Calculated properties

rVV10 predicts that Ba2CdZnO2S2 [P3m1] has a formation enthalpy of -1.9 eV per atom.

PBEsol predicts that BaCaRuInO6 [F-43m] (remark: not the ground state) has a formation enthalpy of -1.9 eV per atom.

r²SCAN+SOC gives Ti4MgSiC2 [P-6m2] a formation enthalpy of -0.7 eV per atom.

PET-MAD-S 1.6 (machine-learned potential) predicts that Sn8Se5STe2 [F222] has a formation enthalpy of -0.4 eV per atom.

PBEsol predicts that Sr2Ag3GaSn4 [P-4m2] has a formation enthalpy of -0.4 eV per atom.

PBEsol predicts that YRu2Cu3 [P6/mmm] has a formation enthalpy of 0.0 eV per atom.

PBEsol gives H8N2ClF [F-43m] a formation enthalpy of -0.8 eV per atom.

r2SCAN gives Cr5NiSe8 [P2/m] a formation enthalpy of -0.7 eV per atom.

r2SCAN gives MgHg2S3 [Cc] a formation enthalpy of -0.7 eV per atom.

PBEsol predicts that LiBrF6 [R-3m] has a formation enthalpy of -1.5 eV per atom.

PET-OMAD-S (machine-learned potential) predicts that LaInGa [P63/mmc] has a formation enthalpy of -0.5 eV per atom.

PET-OMat-S (machine-learned potential) predicts that SrMgAg2Ga2 [P-3m1] has a formation enthalpy of -0.3 eV per atom.